CdMg₃S₃Se [#25]
functional: HSE
calculated smallest direct gap: 3.445 eV

GaAl₅P₅As [#156]
functional: revM06
calculated smallest direct gap: 4.125 eV

CsRbPtCl4Br2 [I-4m2]
functional: LDA
calculated smallest direct gap: 1.435 eV

C₁₂H₁₀O₂ [#14]
functional: HSE06+D3
calculated smallest direct gap: 3.374 eV

K₂NiH₄ [#139], under +1.5% shear between [001] and [100]
functional: HSE
calculated smallest direct gap: 3.149 eV
energy relative to the unstrained cell: 0.099 meV/atom
shear stress: 0.110 GPa

Mg₈SSe₇ [#156]
functional: GW (G₀W₀@PBEsol)
calculated smallest direct gap: 4.057 eV

As₂SSe₂ [#166], uniaxially strained by +1.2% along [11-20]
functional: r2SCAN+D3(BJ)
calculated smallest direct gap: 0.567 eV

Sr₃WO₆ [#225], P = 3 GPa
functional: GGA-PBEsol
calculated smallest direct gap: 2.858 eV

Sc3InN4 [C2/c], +3% biaxial strain in the (001) plane
functional: mBJ
calculated smallest direct gap: 1.853 eV

LiICl₂ [#194], P = 1 GPa
functional: N12-SX
calculated smallest direct gap: 1.975 eV
hole mass (harmonic mean over directions): 0.884 m_e
median energy of the optical transitions: 9.168 eV

Y₂InGaAl₃Sb₇ [#8]
functional: r2SCANh
remark: doubtful
calculated smallest direct gap: 0.602 eV

BaCaBiBr [R-3m], -4.5% uniaxial strain along [1-100]
functional: rSCAN
calculated smallest direct gap: 2.108 eV

Sn₄Se₃Te, nanosheet, constrained to the Ge₄Se₃Te lattice
functional: HSEsol
remark: doubtful: the cells may differ in a second way, such as a distortion that only some of them made, so their differences needn't come from the stated change
calculated smallest direct gap: 0.647 eV
hole mass (harmonic mean over directions): 0.095 m_e

C₆H₉N₃S₂ [#4], +3% (001) biaxial strain, out-of-plane dimension fixed
functional: HSE06+D3(BJ)
remark: doubtful: the cell isn't fully relaxed
calculated smallest direct gap: 2.925 eV
hole mass (harmonic mean over directions): 3.485 m_e
energy relative to the unstrained cell: 0.983 meV/atom
mean in-plane stress, positive in tension: 0.346 GPa

PNO₂F₆ [#12], P = 1 GPa
functional: HSE06+D3
calculated smallest direct gap: 5.864 eV

C₁₈Br₆ [#43], P = 4.5 GPa
functional: HSE06+D3(BJ)
calculated smallest direct gap: 1.881 eV